Calculations on the (Li_{Al} + Zn_{Al}) complex in AlN (aluminum nitride) (charge 0, spin 3/2, about Cs symmetry, nucleus: Al with 4 N at 1.87 to 1.89 Å, 1.89 Å from the atom with the most spin, mean of 2 alike, the lower in isotropic coupling's size of 2 such) with DD-PBE0 on HSE06 geometries yield a quadrupole coupling eQVzz/h of ²⁷Al of 4.05 MHz and a net spin on the atom (in its Voronoi cell) of -0.002 electrons.